HSE06 gives a (001)-oriented surface of orthorhombic ScAu3 (Pmmn, no. 59) (film 5.0 angstroms in thickness) (remark: doubtful: it includes the strain energy of another functional's geometry) a surface energy γ of 0.90 J m⁻².
MACE-MPA-0 (machine-learned potential) gives a (001)-oriented surface of monoclinic Hf2Co3Si4 (P2_1/c, no. 14) (film 7.2 angstroms in thickness) a surface energy γ of 2.26 J m⁻².
r²SCAN gives the (100) surface of Cu2SiS3 (Imm2) (10.9 Å film) a surface energy γ of 0.31 J m⁻².
EAM (force field) gives a (001)-oriented surface of orthorhombic Ag4Cu (Cmcm, no. 63) (film 8.0 angstroms in thickness) a surface energy γ of 0.96 J m⁻².
r²SCAN+SOC gives a (100)-oriented surface of tetragonal Na5BrI4 (I4/mmm, no. 139) (film 9.0 angstroms in thickness) (remark: doubtful: it includes the strain energy of another functional's geometry) a surface energy γ of 0.23 J m⁻².
PET-OMat-S (machine-learned potential) predicts that a (010)-oriented surface of monoclinic Ag5SnSe6 (C2/m, no. 12) (film 5.8 angstroms in thickness) has a surface energy γ of 0.38 J m⁻².
PBEsol predicts that a (11-20)-oriented surface of rhombohedral Fe2PtNi (R-3m, no. 166) (film 7.8 angstroms in thickness) has a surface energy γ of 2.28 J m⁻².
r²SCAN+rVV10 gives a (11-20)-oriented surface of trigonal Zr2Ni3CuGa2 (P3m1, no. 156) (film 6.1 angstroms in thickness) (remark: doubtful: it includes the strain energy of another functional's geometry) a surface energy γ of 2.29 J m⁻².
PBEsol predicts that a (110)-oriented surface of cubic MgZrIrIn (F-43m, no. 216) (film 4.6 angstroms in thickness) has a surface energy γ of 1.49 J m⁻².
LDA predicts that a (010)-oriented surface of monoclinic W2CoNi (C2/m, no. 12) (film 8.3 angstroms in thickness) (remark: doubtful: it includes the strain energy of another functional's geometry) has a surface energy γ of 3.17 J m⁻².
HSE06 predicts that a (010)-oriented surface of orthorhombic Ti3Sn (film 5.2 angstroms in thickness) (remark: doubtful: it includes the strain energy of another functional's geometry) has a surface energy γ of 1.78 J m⁻².
HISS predicts that a (001)-oriented surface of monoclinic Hf2CoNi6 (C2/m, no. 12) (film 17.8 angstroms in thickness) (remark: doubtful: it includes the strain energy of another functional's geometry) has a surface energy γ of 2.51 J m⁻².